DFT results

Task: estimate the r²SCAN result for Pd incorporated on the La sublattice (Pd_La) in hexagonal La2O3 (remark: this charge state isn't settled).
Answer: Bader charge of the Pd atom in charge state +3 1.30 e

Q: What does r²SCAN+rVV10 give for Pd incorporated on the W sublattice (Pd_W) in 2H-WSe2?
A: The Bader charge of the Pd atom in charge state -1 is 0.12 e.

Task: estimate the r²SCAN result for Pd incorporated on the Sn sublattice (Pd_Sn) in rutile SnO2.
Answer: Bader charge of the Pd atom in charge state +1 1.68 e and Bader charge of the Pd atom in charge state 0 1.59 e

Q: What does r²SCAN give for Pd on Zr's site in ZrO2 in P42/nmc?
A: The Bader charge of the Pd atom in charge state +6 is 1.74 e, the Bader charge of the Pd atom in charge state +3 is 1.62 e, the Bader charge of the Pd atom in charge state +2 is 1.57 e, the Bader charge of the Pd atom in charge state 0 is 1.54 e, the Bader charge of the Pd atom in charge state -2 is 0.89 e and the Bader charge of the Pd atom in charge state -3 is 0.55 e.